Within r2SCAN meta-GGA, the (001) surface of Pr<sub>2</sub>AlGe<sub>6</sub> (#12) (terminated by 4 Ge, with Al beneath) is found to have a surface energy per unit area of 0.95 J/m².
The (103) surface of ErMn<sub>2</sub>Si<sub>2</sub> (#139) (Mn-terminated, with Si beneath) was studied in r2SCAN meta-GGA, where its surface energy per unit area equals 1.61 J/m².
Within r2SCAN meta-GGA, the (100) surface of double perovskite Ba<sub>2</sub>MgMoO<sub>6</sub> (terminated by half a plane of Ba, with O beneath) is found to have a filled surface-state position with respect to the VB maximum of 0.17 eV and an average surface stress (f<sub>xx</sub> + f<sub>yy</sub>)/2 (positive in tension) of 0.9 N/m.
The (110) surface of KHoW<sub>2</sub>O<sub>8</sub> (#15) (O-terminated, with 2 O beneath) was studied in r2SCAN meta-GGA, where its surface energy per unit area equals 0.73 J/m².
The (0001) surface of CrN (#194) (terminated by half a plane of N, with Cr and N beneath) was studied in r2SCAN meta-GGA, where its work function Φ equals 5.81 eV.
Within r2SCAN+U, a chemically disordered alloy of Gd<sub>0.375</sub>Y<sub>0.625</sub>VO<sub>3</sub> (#62) is found to have a ΔH<sub>f</sub> of -3.27 eV atom⁻¹.
Within HSE06 hybrid DFT, the (0001) surface of YbAgO<sub>2</sub> (#166) (terminated by half a plane of Ag, with O beneath, from the bulk band edges) is found to have an ionization potential (IP) of 4.82 eV.
Within HSE06 hybrid DFT, the vacancy-vacancy pair (V<sub>O</sub>–V<sub>Hf</sub>) in polar orthorhombic HfO<sub>2</sub> (#29) (remark: the host may rearrange around v_Hf–v_O(0)) is found to have a metastable (0/-) level relative to the valence band maximum of 1.59 eV and a metastable (0/-) level's depth below the conduction band minimum of 4.49 eV.
Within r2SCAN meta-GGA, the (0001) surface of shandite-type Ni<sub>3</sub>Tl<sub>2</sub>S<sub>2</sub> (Tl-terminated, with S beneath and, on the other side, S-terminated, with Ni<sub>3</sub>Tl beneath) is found to have a mean specific surface energy of 0.35 J/m² and a tensile surface stress averaged over both faces and all in-plane directions of 1.3 N/m.
Within r2SCAN meta-GGA, the (110) surface of HfGe<sub>2</sub>O<sub>6</sub> (#15) (GeO<sub>2</sub>-terminated, with O beneath) is found to have a surface energy per unit area of 0.92 J/m².
Within HSE06 hybrid DFT, the (01-12) surface of ScAlCO (#166) (Al-terminated, with O beneath, from the bulk band edges) is found to have an ionization potential (IP) of 3.54 eV.
Within r2SCAN with HSE06 band edges, an oxygen vacancy in Ba<sub>4</sub>Ti<sub>3</sub>O<sub>10</sub> (#42) (8c site (0, 0.07, 0.52)) (remark: further charges may be stable) is found to have a number of unpaired electrons (q = +2) of 0.00 and a number of unpaired electrons (q = +1) of 1.
Within r2SCAN with HSE06 band edges, an antimony vacancy in Bi<sub>3</sub>SbO<sub>7</sub> (#2) (1b (0 0 0.5), allowed μ<sub>i</sub> giving the lowest defect E<sub>form</sub>) is found to have a defect formation energy with E<sub>F</sub> halfway between the VBM and CBM of 3.00 eV.
Na<sub>3</sub>SiSe<sub>4</sub> (#14) was studied in r2SCAN+rVV10, where its E above hull equals 1 meV per atom, its cohesive energy per atom equals 3.39 eV atom⁻¹ and its calculated density equals 3.33 g cm⁻³. Experiment gives Na3SiSe4 (monoclinic) a density of 3.26 g/cm³ (calculated from lattice parameters, X-ray).
Within r2SCAN with HSE06 band edges, an oxygen dopant on a fluorine site in ZnPtF<sub>6</sub> (#148) (at the chemical potential limit most favorable to the defect) is found to have a formation energy in the +1 charge state with the Fermi level at the valence band maximum of 0.57 eV, a formation energy in the 0 charge state with the Fermi level at the valence band maximum of 1.62 eV and a formation energy in the -1 charge state with the Fermi level at the valence band maximum of 4.79 eV.
Within r2SCAN+rVV10 with HSE06 band edges, an antimony-on-aluminum antisite defect in ordered AlSb<sub>0.25</sub>As<sub>0.75</sub> (#215) (at the chemical potential limit most favorable to the defect) is found to have a defect formation energy with E<sub>F</sub> halfway between the VBM and CBM of 1.72 eV.